Q: What does r²SCAN give for Ag$_2$Zn (space group I4/mmm) (biaxially strained by +1.2% in the (100) plane)?
A: The density of states within about 0.2 eV of the Fermi level is 0.272 states/eV per atom, the mean Fermi velocity is 11.98 10⁵ m/s, the energy relative to the unstrained cell is 1.520 meV/atom and the mean in-plane stress, positive in tension is 0.877 GPa.